DFT (LDA) predicts that ordered Al$_{0.5}$Ga$_{0.5}$P (0 0 1) in Pmmn (film thickness 7.2 Å) has a surface energy of 0.71 J/m2. MACE-MPA-0 (machine-learned potential) predicts that Al$_{3}$PAsSb (0 1 0) in Imm2 (film thickness 6.2 Å) has a surface energy of 0.59 J/m2.